{"formula": "near-interface H interstitial in the m-ZrO₂(001)/a-SiO₂ stack", "case": "site in a-SiO₂ at 6.3 Å from interface no. 1, bound to 1 O in the +1 state and to 1 Si in the -1 state", "xc": "TASK", "remark": "one site in one model; shallow levels aren't counted; its depth differs with its charge", "lowest-formation-energy charge state at the VBM of monoclinic ZrO₂ [e]": 1, "stable charge state for a Fermi level at the conduction band bottom of monoclinic ZrO₂ [e]": -1}